An ordered alloy with Ni on 1 of 16 W sites in W (Im-3m) (neutral W15Ni cell of symmetry Pm-3m, in tension along [100], other stresses relaxed) was studied in r²SCAN, where its distance between the W-W neighbours that the load stretches most (at 0% tensile strain) equals 3.139 Å, its distance between the W-W neighbours that the load stretches most (at 1% tensile strain) equals 3.172 Å, its distance between the W-W neighbours that the load stretches most (at 2.5% tensile strain) equals 3.222 Å, its distance between the W-W neighbours that the load stretches most (at 5% tensile strain) equals 3.306 Å, its distance between the W-W neighbours that the load stretches most (at 7.5% tensile strain) equals 3.393 Å and its distance between the W-W neighbours that the load stretches most (at 10% tensile strain) equals 3.481 Å.